DFT results

Within DFT (r2SCAN), ScHfIr4Si2 (Amm2) is found to have an absorption of a small sphere in water (400 to 700 nm) of 13 μm²/μm³ and an absorption of a small sphere in water (700 to 1350 nm) of 6.4 μm²/μm³.